Relaxed structures from a DFT study of Ca on Al's site next to a vacancy of O in Al2O3 (R-3c)

They can include metastable forms and reference structures, such as a clean host or a free molecule. Learned potentials proposed many of the starting structures, and made any amorphous part.

A periodic cell (Al75CaO113, charge -1), relaxed in r2SCAN:
189
Lattice="4.7594 10.9914 -4.332 7.1392 -9.6175 -4.332 -11.8986 -1.3739 -4.332" pbc="T T T"
O -0.724 -1.484 -11.918
O 1.649 0.109 -11.916
O -0.922 1.373 -11.922
Al -0.001 0.005 -11.071
Al 0.001 -2.744 -10.588
Al -2.37 1.377 -10.582
Al 2.369 1.378 -10.585
O 3.109 -2.859 -9.75
O -1.468 -0.028 -9.78
O 0.721 1.253 -9.758
O 5.494 1.26 -9.755
O -1.651 2.863 -9.755
O 3.138 2.859 -9.779
O 0.933 4.111 -9.751
O -1.662 5.397 -9.773
O -1.647 -5.381 -9.734
O -3.837 -4.116 -9.736
O 0.907 -4.116 -9.742
O -1.65 -2.859 -9.744
O -4.036 -1.263 -9.747
O 0.731 -1.27 -9.749
O 5.485 -1.255 -9.749
O 3.3 0.002 -9.75
O -4.029 1.261 -9.75
O -3.84 4.121 -9.749
Al -4.759 -5.496 -8.903
Al -0.003 -5.498 -8.903
Al -2.384 -1.374 -8.905
Al 2.381 -1.379 -8.913
Al 7.142 -1.34 -8.909
Al -4.757 2.748 -8.904
Al 4.767 2.744 -8.914
Al -2.374 6.864 -8.905
Al -0.001 2.741 -8.811
Al -4.76 -8.246 -8.423
Al -2.381 -4.124 -8.414
Al 2.364 -4.123 -8.424
Al -4.763 0.002 -8.422
Al -0.011 -0.005 -8.433
Al 4.768 -0.011 -8.434
Al 9.526 0.006 -8.426
Al -2.366 4.12 -8.422
Al 2.384 4.107 -8.428
Al -4.76 8.241 -8.414
O -0.794 1.425 -7.66
O 1.549 2.688 -7.661
O -0.926 -9.62 -7.591
O -3.109 -8.358 -7.591
O -5.485 -6.76 -7.587
O -0.734 -6.759 -7.588
O -3.3 -5.5 -7.582
O 1.447 -5.498 -7.578
O -5.485 -4.237 -7.586
O -0.732 -4.235 -7.575
O 4.021 -4.232 -7.581
O -3.11 -2.64 -7.579
O 1.65 -2.646 -7.582
O 6.414 -2.626 -7.576
O -5.683 -1.377 -7.582
O -0.922 -1.387 -7.584
O 3.845 -1.386 -7.593
O 8.604 -1.357 -7.569
O -3.12 -0.122 -7.584
O 1.657 -0.134 -7.588
O 6.414 -0.106 -7.585
O -5.511 1.481 -7.594
O 4.067 1.475 -7.593
O 8.792 1.489 -7.587
O -3.331 2.748 -7.596
O 6.225 2.75 -7.581
O -5.497 4.012 -7.578
O 4.043 4.011 -7.585
O 8.793 4.011 -7.583
O -0.733 4.063 -7.644
O -7.864 5.614 -7.577
O -3.114 5.607 -7.584
O 1.667 5.619 -7.592
O -5.678 6.868 -7.574
O -0.922 6.873 -7.583
O -3.109 8.131 -7.579
Al 2.433 1.339 -6.781
Al -7.158 1.36 -6.752
Al -2.391 1.385 -6.756
Al 0.006 5.469 -6.751
Al -7.132 -6.874 -6.733
Al -2.383 -6.876 -6.736
Al 2.363 -6.872 -6.728
Al -4.758 -2.755 -6.738
Al -0.002 -2.755 -6.737
Al 4.766 -2.753 -6.741
Al 9.527 -2.729 -6.724
Al 7.146 1.377 -6.74
Al -4.76 5.492 -6.737
Al 4.76 5.502 -6.739
Al -2.384 9.62 -6.745
Al 2.382 -9.611 -6.263
Al -0.005 -5.499 -6.256
Al 4.747 -5.506 -6.259
Al -7.149 -1.384 -6.262
Al -2.375 -1.364 -6.254
Al 2.385 -1.389 -6.263
Al 7.144 -1.375 -6.257
Al -4.77 2.734 -6.251
Al -9.525 2.766 -6.256
Al 4.765 2.753 -6.262
Al -2.371 6.866 -6.259
Al 2.368 6.879 -6.252
Al 7.145 6.861 -6.255
Al -4.756 -5.512 -6.246
Ca 0.097 2.602 -5.895
O 3.104 -8.133 -5.408
O 0.923 -6.87 -5.415
O 5.682 -6.867 -5.417
O -1.645 -5.608 -5.417
O 3.103 -5.604 -5.403
O 7.867 -5.608 -5.421
O -8.787 -4.017 -5.411
O -4.03 -4.018 -5.416
O 0.729 -4.026 -5.411
O 5.492 -4.02 -5.423
O -6.218 -2.75 -5.418
O 3.308 -2.757 -5.417
O -1.458 -2.749 -5.415
O -8.785 -1.496 -5.403
O -4.033 -1.497 -5.416
O 0.746 -1.532 -5.413
O 5.498 -1.494 -5.413
O -6.439 0.1 -5.419
O -1.639 0.123 -5.421
O 3.164 0.074 -5.444
O -3.922 1.317 -5.431
O -8.615 1.373 -5.433
O 5.684 1.376 -5.418
O -6.427 2.632 -5.418
O -1.933 2.626 -5.38
O 3.089 2.64 -5.435
O -4.074 4.246 -5.408
O 5.491 4.234 -5.416
O 0.851 4.484 -5.372
O -1.461 5.498 -5.415
O 3.336 5.525 -5.409
O 5.502 6.765 -5.41
O 0.724 6.856 -5.424
O 3.114 8.366 -5.417
O 0.929 9.641 -5.415
Al 4.76 -8.242 -4.575
Al -2.377 -4.127 -4.572
Al 2.378 -4.124 -4.569
Al -9.522 -0.005 -4.578
Al -4.789 -0.023 -4.581
Al 0.078 -0.006 -4.598
Al 4.775 -0.007 -4.573
Al -2.42 4.141 -4.57
Al 2.418 4.161 -4.562
Al 4.761 8.246 -4.571
Al 2.385 -6.867 -4.085
Al -4.755 -2.757 -4.089
Al 0.002 -2.751 -4.088
Al 4.763 -2.756 -4.091
Al 2.346 1.311 -4.138
Al -7.148 1.374 -4.096
Al -2.426 1.381 -4.099
Al 0.03 5.537 -4.097
Al 4.771 5.509 -4.091
O 3.839 -4.127 -3.252
O -3.1 -2.848 -3.259
O -5.493 -1.268 -3.255
O -0.72 -1.258 -3.254
O -3.311 -0.001 -3.25
O 4.013 1.25 -3.266
O -0.728 1.289 -3.28
O 1.621 2.859 -3.307
O -0.918 4.119 -3.279
O 3.836 4.126 -3.254
O 1.651 -5.388 -3.244
O -0.915 -4.116 -3.247
O 1.655 -2.87 -3.245
O 4.036 -1.277 -3.244
O 1.48 -0.04 -3.193
O -5.506 1.258 -3.243
O -3.141 2.862 -3.203
O 1.669 5.413 -3.2
Al -2.372 -1.365 -2.415
Al 2.392 -1.4 -2.386
Al -0.004 2.753 -2.409
Al 0.013 -0.006 -1.936
O 0.923 -1.382 -1.069
O -1.642 -0.101 -1.095
O 0.729 1.486 -1.092
